formula & space group & method & result \\
\hline
KBe2F5 & #15 & r²SCAN+rVV10 & ρ_calc 2.54 g cm⁻³; E_coh 5.10 eV atom⁻¹ \\
La2O2Te & I4/mmm & PBE & ρ_calc 6.42 g cm⁻³; decomposition energy ΔEd (compound minus competing phases) -184 meV/atom; E_coh 6.43 eV atom⁻¹ \\
Fe2IrSi & #166 & r2SCAN & ρ_calc 11.32 g cm⁻³; decomposition energy ΔEd (compound minus competing phases) 26 meV/atom; E_coh 5.65 eV atom⁻¹; D(EF) 0.51 per eV per atom \\
Cs2CuInBr6 & #225 & r²SCAN+rVV10 & ρ_calc 5.01 g cm⁻³; decomposition energy ΔEd (compound minus competing phases) 19 meV/atom; E_coh 3.06 eV atom⁻¹ \\